Relaxed structures from a DFT study of interstitial O near the interface of orthorhombic Hf0.5Zr0.5O2(100) on amorphous SiO2

They can include metastable forms and reference structures, such as a clean host or a free molecule. Learned potentials proposed many of the starting structures, and made any amorphous part.

A periodic cell (Hf25O175Si37Zr25, charge -1, net moment 1 μB), relaxed in r2SCAN:
262
Lattice="11.3069 0 0 0.0483 11.343 0 0 0 25.8547" pbc="T T T"
O 8.691 0.549 0.041
O 2.948 5.967 0.085
O 9.746 7.985 0.139
O 11.288 10.115 0.142
O 5.024 7.618 0.215
O 5.063 4.188 0.304
O 0.47 6.839 0.264
O 7.313 8.857 0.271
O 2.542 10.878 0.377
O 9.991 2.409 0.674
Zr 2.374 1.785 0.973
Zr 9.105 4.207 0.974
Hf 1.152 5.035 0.963
Hf 3.664 9.279 1.033
Zr 6.907 10.82 1.129
Hf 5.927 2.791 1.323
Zr 4.672 5.827 1.302
Hf 10.336 0.483 1.368
Zr 0.05 8.504 1.373
Hf 8.233 7.424 1.46
O 4.234 1.682 1.822
O 6.611 6.175 1.861
O 1.98 8.489 1.899
O 10.927 3.953 1.985
O 8.746 10.491 1.966
O 0.894 1.071 2.448
O 5.428 10.1 2.35
O 2.006 3.366 2.463
O 7.656 3.371 2.452
O 3.102 5.576 2.58
O 8.882 5.646 2.636
O 6.559 1.04 2.654
O 4.238 7.882 2.656
O 9.897 7.913 2.668
O 11.043 10.211 2.759
O 0.686 6.317 2.921
O 5.234 4.104 2.963
O 9.762 1.552 3.136
O 7.498 8.471 3.131
O 3.056 10.764 3.058
Zr 4.644 0.527 3.583
Zr 0.232 2.804 3.602
Zr 2.468 7.358 3.63
Zr 7.056 5.142 3.664
Zr 9.249 9.678 3.805
Hf 7.957 1.824 4.021
Hf 3.403 4.07 3.985
Hf 5.674 8.604 3.969
Hf 1.266 10.896 3.976
Hf 10.302 6.303 4.053
O 3.507 1.981 4.47
O 5.789 6.525 4.501
O 1.265 8.803 4.515
O 10.337 4.235 4.559
O 8.062 11.116 4.576
O 5.072 10.355 5.035
O 0.508 1.267 5.053
O 7.292 3.566 5.077
O 2.766 5.803 5.099
O 9.589 8.06 5.143
O 1.665 3.547 5.232
O 6.16 1.319 5.304
O 8.457 5.83 5.256
O 3.935 8.094 5.272
O 10.716 10.375 5.316
O 4.671 4.243 5.714
O 0.213 6.52 5.743
O 6.958 8.826 5.736
O 2.465 11.078 5.749
O 9.164 2.018 5.782
Zr 2.319 1.799 6.283
Zr 9.109 4.086 6.311
Zr 4.581 6.343 6.276
Zr 0.09 8.633 6.293
Zr 6.848 10.915 6.298
Hf 10.371 0.634 6.626
Hf 8.129 7.433 6.62
Hf 3.662 9.689 6.616
Hf 5.856 2.891 6.656
Hf 1.374 5.123 6.657
O 6.428 6.228 7.128
O 4.148 1.734 7.195
O 10.958 3.981 7.189
O 1.942 8.563 7.151
O 8.68 10.836 7.202
O 0.827 1.14 7.621
O 7.621 3.441 7.743
O 3.145 5.661 7.702
O 9.904 7.965 7.688
O 5.404 10.243 7.683
O 2.008 3.391 7.945
O 8.786 5.697 7.867
O 4.288 7.986 7.882
O 11.046 10.223 7.853
O 6.538 1.166 7.982
O 9.767 1.76 8.449
O 5.236 3.962 8.431
O 0.761 6.266 8.363
O 7.52 8.558 8.373
O 3.07 10.825 8.4
Zr 6.942 5.234 8.923
Zr 2.509 7.444 8.887
Zr 9.222 9.752 8.905
Zr 4.75 0.652 8.972
Zr 0.183 2.9 8.96
Hf 10.217 6.442 9.195
Hf 1.222 10.843 9.156
Hf 3.424 4.062 9.35
Hf 5.7 8.722 9.304
Hf 7.933 1.946 9.36
O 5.692 6.623 9.706
O 1.214 8.782 9.668
O 10.302 4.372 9.832
O 3.53 1.986 9.998
O 8.281 11.294 9.996
O 0.63 1.225 10.134
O 2.735 5.844 10.278
O 9.608 8.175 10.268
O 5.161 10.481 10.278
O 7.296 3.721 10.433
O 8.408 6.002 10.419
O 10.714 10.403 10.383
O 6.186 1.476 10.649
O 1.594 3.57 10.624
O 3.893 8.227 10.577
O 11.319 6.572 11.032
O 7.016 8.969 10.977
O 4.657 4.312 11.069
O 2.261 10.85 11.148
O 9.163 2.23 11.165
Zr 2.184 1.575 11.518
Zr 9.046 4.305 11.504
Zr 4.465 6.425 11.47
Zr 0.143 8.693 11.461
Hf 10.001 0.441 11.683
Zr 6.751 10.981 11.701
Hf 1.246 5.296 11.86
Hf 8.245 7.584 11.853
Hf 5.911 3.065 12.117
O 6.395 6.399 12.183
O 1.832 8.252 12.327
Hf 3.356 9.527 12.331
O 10.874 4.028 12.515
O 0.274 1.512 12.639
O 8.479 11.136 12.619
O 3.007 5.85 12.861
O 9.9 8.213 12.903
O 3.478 1.02 12.973
O 8.79 5.835 13.012
O 10.992 10.365 12.963
O 5.168 10.406 13.115
O 6.088 1.291 13.169
O 1.916 3.33 13.233
O 7.457 3.829 13.245
O 4.626 7.768 13.221
Si 0.305 2.918 13.406
O 4.551 3.461 13.598
Si 6.119 7.266 13.597
O 7.304 8.313 13.561
Si 4.79 0.524 13.797
O 0.792 5.887 13.791
Si 10.339 9.319 14.027
Si 7.821 5.173 14.155
O 2.702 9.895 14.206
Si 2.266 6.166 14.346
Si 3.165 3.556 14.372
O 6.506 6.047 14.645
O 11.133 2.777 14.89
O 0.294 8.759 14.854
O 9.191 9.638 15.122
O 2.883 4.92 15.189
O 2.515 7.478 15.236
Si 1.864 8.972 15.216
O 4.714 0.673 15.425
O 2.815 2.376 15.433
O 8.716 4.971 15.483
O 0.343 0.33 15.987
Si 11.088 1.826 16.188
Si 4.026 1.839 16.35
O 9.508 1.69 16.497
O 5.006 3.135 16.534
O 9.494 7.368 16.451
Si 9.185 8.963 16.607
Si 9.398 5.777 16.722
O 1.755 9.6 16.735
O 10.793 5.037 17.093
Si 0.501 10.536 17.166
O 0.544 2.658 17.346
O 7.437 3.024 17.352
O 7.74 9.162 17.366
O 10.407 9.711 17.392
O 3.529 1.441 17.843
Si 8.695 2.151 17.806
Si 5.975 3.531 17.764
Si 11.054 3.819 18.148
O 6.022 5.113 18.133
O 8.573 5.544 18.073
O 0.687 0.055 18.524
O 8.186 0.814 18.537
O 9.699 3.077 18.694
Si 7.025 8.909 18.828
O 5.476 2.678 19.048
Si 7.27 5.795 18.952
O 5.418 9.07 19.126
O 7.243 7.369 19.201
Si 4.117 1.836 19.32
O 0.601 4.328 19.393
O 1.269 6.897 19.685
Si 8.412 0.02 19.92
O 7.755 9.917 19.857
O 4.459 0.452 20.047
O 0.576 9.37 19.982
Si 0.258 10.937 20.004
O 10.007 11.17 20.225
O 3.223 2.67 20.399
O 7.411 5.076 20.377
Si 1.121 5.449 20.401
O 3.09 8.716 20.419
Si 1.546 8.242 20.551
Si 4.698 8.806 20.581
O 2.587 5.103 20.946
O 7.799 0.941 21.064
O 0.936 0.391 21.184
O 5.027 4.365 21.222
O 5.251 7.473 21.317
Si 3.515 3.903 21.454
Si 4.574 0.156 21.642
O 5.098 9.965 21.649
Si 6.544 4.637 21.662
O 0.138 5.582 21.684
O 1.037 8.002 22.072
O 7.215 3.289 22.198
O 5.572 1.207 22.342
Si 7.104 1.697 22.275
O 3.193 0.314 22.399
Si 1.631 0.57 22.622
O 6.523 5.78 22.801
Si 0.447 6.688 22.842
Si 5.51 7.043 22.866
O 3.289 3.652 23.04
O 1.35 2.057 23.197
O 7.878 1.301 23.617
O 4.124 6.697 23.592
O 10.419 6.867 23.721
O 6.247 8.21 23.732
O 1.209 10.801 23.709
O 1.652 6.252 23.803
Si 2.453 2.814 24.162
Si 2.876 6.946 24.627
O 3.299 1.732 24.987
O 2.761 8.469 25.142
Si 7.727 1.612 25.169
Si 5.957 8.65 25.245
Si 10.223 6.502 25.308
Si 1.19 10.959 25.311
O 1.818 3.555 25.52
O 10.719 4.891 25.57
O 5.262 10.073 25.567
O 7.686 3.148 25.675
O 0.621 1.079 25.77
O 6.292 1.147 25.842
O 8.626 5.96 25.789

A periodic cell (Hf25O175Si37Zr25, net moment 2 μB), relaxed in r2SCAN:
262
Lattice="11.3069 0 0 0.0483 11.343 0 0 0 25.8547" pbc="T T T"
O 2.992 5.964 0.027
O 8.805 0.606 0.063
O 0.51 6.802 0.23
O 5.056 7.635 0.205
O 9.783 7.935 0.167
O 7.344 8.877 0.243
O 11.34 10.046 0.184
O 5.12 4.208 0.285
O 2.553 10.886 0.357
Hf 1.27 5.054 0.947
Zr 2.377 1.749 0.961
Zr 9.096 4.267 1.034
Hf 3.684 9.274 1.001
O 10.21 2.465 1.121
Zr 6.909 10.821 1.136
Hf 5.934 2.794 1.313
Zr 4.683 5.839 1.288
Hf 10.4 0.371 1.369
Zr 0.071 8.405 1.435
Hf 8.219 7.445 1.452
O 4.234 1.704 1.808
O 6.611 6.182 1.859
O 2.012 8.515 1.89
O 8.739 10.483 1.972
O 10.951 4.187 2.12
O 5.417 10.103 2.332
O 1.978 3.331 2.446
O 0.898 1.033 2.466
O 7.635 3.382 2.473
O 3.02 5.558 2.498
O 4.253 7.854 2.642
O 6.541 1.045 2.656
O 8.851 5.661 2.652
O 9.851 7.915 2.688
O 11.024 10.185 2.777
O 5.208 4.145 2.943
O 0.655 6.455 2.898
O 9.739 1.608 3.079
O 7.473 8.486 3.118
O 3.056 10.774 3.06
Zr 4.624 0.532 3.584
Zr 0.258 2.8 3.616
Zr 2.478 7.379 3.633
Zr 7.031 5.166 3.681
Zr 9.217 9.668 3.826
Hf 3.395 4.073 3.969
Hf 5.66 8.617 3.97
Hf 1.267 10.885 3.991
Hf 7.88 1.856 4.051
Hf 10.286 6.311 4.074
O 3.5 1.998 4.458
O 5.782 6.544 4.505
O 1.277 8.812 4.516
O 10.346 4.24 4.572
O 8.076 11.153 4.572
O 0.482 1.271 5.042
O 5.07 10.367 5.03
O 7.259 3.586 5.088
O 2.766 5.806 5.059
O 1.65 3.55 5.214
O 9.583 8.056 5.152
O 6.152 1.334 5.299
O 8.452 5.83 5.259
O 3.927 8.105 5.266
O 10.71 10.371 5.321
O 9.163 2.025 5.739
O 4.65 4.248 5.699
O 0.219 6.53 5.731
O 6.974 8.847 5.715
O 2.464 11.095 5.745
Zr 2.311 1.807 6.292
Zr 9.102 4.09 6.323
Zr 4.568 6.35 6.284
Zr 0.082 8.637 6.309
Zr 6.842 10.923 6.305
Hf 10.354 0.636 6.633
Hf 8.117 7.439 6.633
Hf 3.653 9.698 6.625
Hf 5.832 2.908 6.673
Hf 1.362 5.128 6.658
O 6.416 6.232 7.121
O 4.135 1.739 7.19
O 10.951 3.992 7.187
O 1.935 8.579 7.15
O 8.669 10.841 7.198
O 0.818 1.143 7.609
O 7.611 3.444 7.738
O 3.129 5.671 7.684
O 9.898 7.966 7.688
O 5.401 10.246 7.679
O 1.998 3.396 7.937
O 8.775 5.701 7.867
O 4.28 7.99 7.874
O 11.031 10.231 7.857
O 6.524 1.173 7.975
O 9.753 1.771 8.424
O 5.22 3.971 8.424
O 0.752 6.272 8.351
O 7.509 8.559 8.362
O 3.063 10.831 8.395
Zr 6.936 5.238 8.933
Zr 2.502 7.447 8.892
Zr 9.211 9.753 8.916
Zr 4.745 0.654 8.982
Zr 0.176 2.902 8.965
Hf 10.211 6.442 9.202
Hf 1.216 10.841 9.161
Hf 5.691 8.722 9.31
Hf 7.924 1.947 9.365
Hf 3.411 4.057 9.363
O 5.684 6.625 9.7
O 1.202 8.782 9.662
O 10.294 4.372 9.826
O 3.52 1.987 9.995
O 8.271 11.297 9.985
O 0.62 1.227 10.126
O 2.725 5.844 10.271
O 9.6 8.176 10.265
O 5.15 10.482 10.276
O 7.288 3.722 10.427
O 8.401 6.001 10.418
O 10.705 10.404 10.385
O 6.178 1.476 10.645
O 1.588 3.57 10.621
O 3.885 8.226 10.566
O 11.311 6.571 11.029
O 7.014 8.971 10.965
O 4.65 4.313 11.064
O 2.247 10.848 11.144
O 9.159 2.228 11.153
Zr 2.174 1.57 11.525
Zr 9.036 4.305 11.508
Zr 4.453 6.426 11.472
Zr 0.136 8.693 11.466
Hf 9.998 0.44 11.689
Zr 6.741 10.98 11.705
Hf 1.236 5.296 11.867
Hf 8.238 7.584 11.857
Hf 5.9 3.065 12.127
O 6.383 6.404 12.176
O 1.829 8.245 12.315
Hf 3.348 9.528 12.341
O 10.868 4.026 12.51
O 0.269 1.512 12.632
O 8.47 11.137 12.613
O 3.002 5.846 12.861
O 9.894 8.212 12.901
O 3.472 1.007 12.969
O 8.78 5.835 13.008
O 10.985 10.361 12.963
O 5.166 10.403 13.114
O 6.079 1.289 13.166
O 1.907 3.323 13.237
O 7.45 3.832 13.239
O 4.616 7.772 13.213
Si 0.294 2.915 13.408
O 4.538 3.454 13.594
Si 6.109 7.269 13.595
O 7.293 8.318 13.552
Si 4.784 0.518 13.802
O 0.787 5.884 13.791
Si 10.334 9.314 14.032
Si 7.813 5.174 14.158
O 2.693 9.89 14.205
Si 3.155 3.546 14.381
Si 2.261 6.16 14.351
O 6.496 6.049 14.638
O 0.292 8.749 14.847
O 11.105 2.765 14.882
O 9.185 9.634 15.12
O 2.876 4.912 15.191
O 2.514 7.475 15.234
Si 1.858 8.966 15.221
O 4.708 0.664 15.426
O 2.812 2.364 15.438
O 8.709 4.971 15.481
O 0.337 0.321 15.975
Si 11.075 1.813 16.183
Si 4.024 1.829 16.358
O 9.491 7.365 16.444
O 9.5 1.669 16.503
O 5.003 3.126 16.533
Si 9.179 8.958 16.607
Si 9.398 5.774 16.721
O 1.749 9.596 16.735
O 10.794 5.033 17.084
Si 0.494 10.534 17.163
O 0.541 2.651 17.329
O 7.436 3.017 17.35
O 7.735 9.158 17.364
O 10.402 9.707 17.389
Si 8.692 2.145 17.811
Si 5.975 3.528 17.761
O 3.537 1.426 17.853
Si 11.055 3.812 18.136
O 6.023 5.111 18.122
O 8.575 5.541 18.072
O 0.676 0.063 18.516
O 8.181 0.815 18.554
O 9.702 3.074 18.688
Si 7.024 8.905 18.826
Si 7.268 5.789 18.946
O 5.476 2.685 19.051
O 5.416 9.078 19.122
O 7.236 7.363 19.196
Si 4.125 1.833 19.328
O 0.613 4.314 19.377
O 1.262 6.888 19.674
Si 8.414 0.009 19.928
O 7.759 9.906 19.858
O 0.589 9.369 19.959
Si 0.259 10.933 19.995
O 4.484 0.461 20.072
O 10.01 11.16 20.234
O 3.223 2.666 20.403
O 7.411 5.058 20.366
Si 1.124 5.438 20.384
O 3.091 8.691 20.428
Si 1.541 8.233 20.538
Si 4.699 8.801 20.573
O 2.591 5.105 20.939
O 7.804 0.919 21.083
O 0.948 0.378 21.177
O 5.029 4.361 21.238
O 5.281 7.47 21.293
Si 3.515 3.903 21.447
Si 4.586 0.149 21.663
Si 6.554 4.624 21.657
O 0.141 5.562 21.67
O 5.084 9.95 21.659
O 1.006 7.999 22.056
O 7.213 3.275 22.207
Si 7.119 1.681 22.293
O 3.201 0.321 22.416
O 5.595 1.171 22.393
Si 1.633 0.552 22.616
O 6.549 5.776 22.791
Si 0.444 6.673 22.82
Si 5.545 7.045 22.837
O 3.276 3.65 23.036
O 1.342 2.032 23.213
O 7.926 1.309 23.63
O 4.152 6.711 23.559
O 10.425 6.814 23.725
O 6.276 8.212 23.712
O 1.206 10.775 23.701
O 1.669 6.257 23.771
Si 2.454 2.802 24.149
Si 2.899 6.955 24.573
O 3.303 1.733 24.99
O 2.788 8.469 25.121
Si 7.81 1.619 25.181
Si 5.984 8.665 25.218
Si 10.243 6.457 25.309
Si 1.19 10.919 25.299
O 1.818 3.541 25.522
O 10.715 4.837 25.613
O 5.288 10.087 25.55
O 7.806 3.145 25.709
O 0.577 1.038 25.761
O 6.365 1.164 25.849
O 8.628 5.946 25.798

A periodic cell (Hf25O175Si37Zr25, charge -2), relaxed in r2SCAN:
262
Lattice="11.3069 0 0 0.0483 11.343 0 0 0 25.8547" pbc="T T T"
O 8.953 0.659 0
O 6.46 1.176 0.036
O 3.042 5.932 0.011
O 8.736 5.891 0.021
O 5.075 7.615 0.157
O 9.829 7.93 0.18
O 7.373 8.856 0.217
O 0.047 10.065 0.223
O 5.184 4.216 0.298
O 0.549 6.769 0.328
O 2.588 10.873 0.316
Zr 2.415 1.716 0.93
Hf 1.338 4.957 0.906
Hf 3.716 9.257 0.944
Zr 9.28 4.18 1.129
Zr 6.904 10.794 1.165
Hf 5.978 2.799 1.345
Zr 4.684 5.83 1.326
Hf 10.398 0.447 1.416
O 10.449 2.573 1.44
Hf 8.225 7.411 1.438
Zr 0.084 8.41 1.507
O 4.272 1.716 1.793
O 6.58 6.215 1.882
O 2.069 8.628 1.877
O 8.747 10.501 1.926
O 1.961 3.308 2.305
O 5.364 10.122 2.287
O 11.143 4.76 2.417
O 0.943 0.99 2.456
O 7.662 3.332 2.518
O 2.926 5.597 2.498
O 4.302 7.846 2.61
O 6.545 1.019 2.681
O 8.768 5.62 2.66
O 9.777 7.871 2.688
O 11.052 10.144 2.802
O 5.171 4.181 2.935
O 0.674 6.978 3.103
O 7.448 8.558 3.067
O 3.054 10.85 3.122
O 9.704 1.291 3.299
Zr 0.059 2.781 3.35
Zr 4.614 0.568 3.605
Zr 7.017 5.146 3.698
Zr 2.52 7.506 3.65
Zr 9.228 9.692 3.793
Hf 10.362 6.118 3.916
Hf 3.322 4.119 3.965
Hf 5.681 8.631 3.965
Hf 1.251 10.961 4.027
Hf 7.919 1.792 4.076
O 3.491 2.069 4.447
O 10.158 4.037 4.549
O 5.79 6.555 4.513
O 7.965 11.058 4.587
O 1.425 8.96 4.668
O 0.474 1.373 5.03
O 5.057 10.373 5.016
O 7.221 3.586 5.116
O 2.759 5.885 5.064
O 1.642 3.645 5.2
O 8.476 5.84 5.245
O 9.559 8.134 5.169
O 6.116 1.328 5.326
O 3.958 8.129 5.279
O 10.71 10.417 5.314
O 4.617 4.277 5.693
O 0.124 6.469 5.718
O 6.912 8.807 5.748
O 2.477 11.2 5.781
O 9.033 1.98 5.873
Zr 2.26 1.897 6.25
Zr 9.065 4.082 6.323
Zr 4.565 6.369 6.276
Zr 0.049 8.64 6.25
Zr 6.815 10.909 6.309
Hf 10.351 0.663 6.608
Hf 1.343 5.159 6.641
Hf 8.141 7.438 6.588
Hf 3.593 9.717 6.593
Hf 5.804 2.918 6.653
O 6.412 6.229 7.124
O 4.097 1.782 7.204
O 10.93 3.986 7.18
O 1.906 8.563 7.179
O 8.658 10.842 7.207
O 0.8 1.173 7.614
O 3.117 5.687 7.694
O 9.89 7.976 7.706
O 5.34 10.257 7.661
O 7.573 3.455 7.769
O 11.027 10.236 7.833
O 1.974 3.426 7.941
O 8.762 5.711 7.871
O 4.26 8.002 7.884
O 6.497 1.173 7.988
O 5.198 3.998 8.429
O 0.731 6.277 8.369
O 7.494 8.585 8.369
O 3.034 10.827 8.412
O 9.742 1.774 8.474
Zr 4.7 0.667 8.948
Zr 0.152 2.915 8.949
Zr 6.918 5.257 8.915
Zr 2.482 7.461 8.88
Zr 9.202 9.763 8.886
Hf 1.185 10.859 9.14
Hf 10.19 6.46 9.193
Hf 3.392 4.082 9.341
Hf 5.674 8.736 9.284
Hf 7.895 1.96 9.352
O 5.661 6.642 9.71
O 1.187 8.798 9.678
O 10.273 4.384 9.837
O 3.5 2.005 10.003
O 8.257 11.306 10.006
O 0.613 1.239 10.126
O 2.708 5.855 10.281
O 9.579 8.192 10.278
O 5.147 10.497 10.256
O 7.264 3.738 10.438
O 8.379 6.018 10.419
O 10.687 10.419 10.371
O 6.155 1.493 10.646
O 1.561 3.584 10.63
O 3.866 8.244 10.589
O 11.292 6.584 11.036
O 6.979 8.973 10.987
O 4.628 4.324 11.071
O 9.121 2.241 11.175
O 2.233 10.86 11.151
Zr 2.154 1.585 11.51
Zr 9.018 4.315 11.495
Zr 4.442 6.437 11.468
Zr 0.116 8.708 11.451
Hf 9.954 0.448 11.669
Zr 6.726 10.991 11.678
Hf 8.218 7.596 11.85
Hf 1.215 5.303 11.855
Hf 5.885 3.073 12.101
O 6.372 6.398 12.187
O 1.799 8.261 12.337
Hf 3.325 9.533 12.314
O 10.842 4.035 12.526
O 0.235 1.515 12.627
O 8.449 11.13 12.623
O 2.979 5.847 12.859
O 9.879 8.216 12.907
O 3.447 1.025 12.975
O 8.766 5.842 13.006
O 10.969 10.374 12.953
O 5.14 10.408 13.092
O 6.063 1.295 13.158
O 1.881 3.32 13.245
O 7.43 3.83 13.245
O 4.603 7.76 13.232
Si 0.268 2.914 13.403
O 4.523 3.457 13.597
Si 6.097 7.262 13.601
O 7.282 8.309 13.575
Si 4.766 0.523 13.776
O 0.764 5.883 13.797
Si 10.325 9.326 14.016
Si 7.8 5.173 14.143
O 2.695 9.894 14.21
Si 2.242 6.157 14.341
Si 3.138 3.547 14.37
O 6.489 6.043 14.652
O 11.089 2.747 14.887
O 0.28 8.773 14.853
O 9.184 9.647 15.119
O 2.856 4.91 15.189
O 2.494 7.467 15.234
Si 1.855 8.964 15.206
O 4.704 0.659 15.409
O 2.801 2.368 15.443
O 8.712 4.964 15.463
O 0.357 0.307 15.984
Si 11.08 1.793 16.182
Si 4.024 1.822 16.335
O 9.501 7.36 16.432
O 9.51 1.615 16.526
O 5.002 3.121 16.52
Si 9.186 8.954 16.591
Si 9.408 5.766 16.691
O 1.755 9.572 16.736
O 10.802 5.021 17.066
Si 0.505 10.511 17.162
O 0.535 2.635 17.334
O 7.448 3.005 17.306
O 7.736 9.148 17.344
O 10.404 9.696 17.39
Si 5.989 3.51 17.733
O 3.557 1.403 17.835
Si 8.687 2.129 17.808
O 8.59 5.53 18.046
Si 11.049 3.804 18.127
O 6.037 5.09 18.106
O 0.701 0.023 18.524
O 8.141 0.834 18.584
O 9.691 3.071 18.677
Si 7.018 8.885 18.799
Si 7.286 5.772 18.921
O 5.512 2.651 19.022
O 5.408 9.036 19.093
O 7.249 7.346 19.167
Si 4.16 1.802 19.303
O 0.59 4.306 19.378
O 1.258 6.864 19.692
O 7.741 9.887 19.835
Si 8.447 11.33 19.931
O 4.521 0.432 20.047
O 0.597 9.342 19.996
Si 0.26 10.905 19.999
O 10.001 11.123 20.181
O 7.448 5.047 20.339
O 3.257 2.642 20.366
Si 1.113 5.413 20.4
O 3.101 8.648 20.433
Si 1.548 8.201 20.568
Si 4.712 8.759 20.559
O 2.583 5.061 20.929
O 7.812 0.842 21.133
O 5.042 4.387 21.145
O 0.905 0.367 21.19
O 5.312 7.434 21.269
Si 3.549 3.881 21.41
Si 4.595 0.104 21.64
Si 6.562 4.605 21.611
O 5.12 9.915 21.625
O 0.142 5.534 21.69
O 7.188 3.233 22.126
O 1.024 7.953 22.082
O 3.186 0.219 22.349
Si 7.106 1.648 22.309
O 5.58 1.135 22.387
Si 1.635 0.516 22.616
O 6.569 5.737 22.76
Si 5.571 7.012 22.822
Si 0.467 6.625 22.862
O 3.378 3.601 22.992
O 1.419 2.022 23.161
O 4.171 6.668 23.515
O 7.911 1.349 23.648
O 6.308 8.178 23.683
O 1.192 10.77 23.712
O 1.709 6.194 23.775
O 10.472 6.759 23.786
Si 2.548 2.754 24.112
Si 2.941 6.916 24.565
O 3.385 1.679 24.941
O 2.813 8.436 25.065
Si 7.896 1.646 25.214
Si 6.02 8.648 25.194
Si 1.18 10.923 25.323
O 1.907 3.506 25.442
Si 10.314 6.428 25.392
O 5.334 10.08 25.49
O 10.809 4.776 25.641
O 0.619 1.063 25.751
O 7.93 3.162 25.753
